Simulation summary

According to r²SCAN+rVV10, RbYS$_2$(11$\bar{2}$0) with a NaCl(100) overlayer, lattice match 2 has a work of separation of 0.423 J/m², a shortest distance across of 2.77 Å and an interface dipole of -0.119 eV.
At the r²SCAN+rVV10 level, 4H SiC(10$\bar{1}$0) with a Be(0001) overlayer (remark: this method failed a lab check: work of separation) shows a work of separation of 2.75 J/m².
According to r2SCAN, SnTiBa$_2$O$_6$ (space group Fm$\bar{3}$m) has a bulk modulus of 169 GPa.
According to r2SCAN, V$_2$TiC (space group P4/nmm) has a largest atomic moment of 0.98 μB, a magnetisation of 0.00 T, a size of the spin polarisation at Fermi level of 0.00 % and a lead of parallel spins over the best other order of -63 meV per magnetic atom.
At the r²SCAN+rVV10 with HSE06 band edges level, P42/mnm TaO2(110) on F-43m ZnS(110) (remark: this method failed a lab check: a barrier's change between two metals on one substrate) shows an electron barrier of 0.584 eV and a hole barrier of 2.82 eV.
At the r²SCAN+rVV10 with HSE06 band edges level, the Hf(0001)–ThO$_2$(111) interface shows an electron barrier of 1.36 eV.
At the r²SCAN+rVV10 with HSE06 band edges level, C2/m MgV2O6(001) on Cmcm InVO4(001) shows a valence offset (film less substrate) of -0.613 eV and a conduction offset (film less substrate) of -1.28 eV.
At the r²SCAN+rVV10 level, ZnAl$_2$O$_4$(100) with a NaBr(100) overlayer shows a shortest distance across of 2.17 Å and an interface dipole of -1.53 eV.
At the PBEsol level, Cr$_5$B$_6$ (space group Cmmm) shows a formation energy of -0.54 eV/atom.
According to r2SCAN, Os$_3$VZrSc (space group P4mm) has a magnetic moment of 0.00 μB/atom.
At the r²SCAN+rVV10 level, C2/m Ga2O3(100) on Pbam PbZrO3(001) shows a work of separation of 1.68 J/m², a shortest distance across of 1.96 Å and an interface dipole of 1.17 eV.
According to r²SCAN+rVV10, SiS$_2$(110) with a BeTe(110) overlayer, lattice match 2 has a work of separation of 0.177 J/m², a shortest distance across of 3.42 Å and an interface dipole of 0.202 eV.
At the r²SCAN+rVV10 level, NaCl(100) with a NdCd(110) overlayer, lattice match 2 (remark: this method failed a lab check: work of separation) shows a work of separation of 0.375 J/m².
According to r²SCAN+rVV10 with HSE06 band edges, an InN(11$\bar{2}$0)/Ga$_2$AsP(100) [zincblende (110)] heterostructure has a valence offset (film less substrate) of -0.873 eV and a conduction offset (film less substrate) of -1.95 eV.
At the r²SCAN+rVV10 level, WC(10$\bar{1}$0) with a hexagonal Co(10$\bar{1}$0) overlayer, lattice match 3 shows a work of separation of 4.85 J/m², a shortest distance across of 1.92 Å and a contact potential of -0.636 eV.
According to r²SCAN+rVV10, CuInSe$_2$(110) with a cubic CdS(110) overlayer has a work of separation of 1.11 J/m², a shortest distance across of 2.25 Å and an interface dipole of 0.00251 eV.